Simulation summary

amorphous InGaZnO4, O atom (bonded to 2 In, 1 Ga and 1 Zn; 3.11 Å from the defect) at an O vacancy holding one H (charge -1; as H on metal; the missing O was bonded to 1 In and 3 Ga; nearest metals Ga at 2.0 Å, Ga at 2.2 Å, Ga at 2.5 Å, In at 2.5 Å and In at 2.9 Å) / LAK on r²SCAN geometries (remark: such values missed their lab check; a learned potential made the glass; metals trap two of the electrons, and in HSE06 such forms are almost never as stable as charge +1) / ¹⁷O NMR quadrupolar coupling parameter C_Q: 3.00 MHz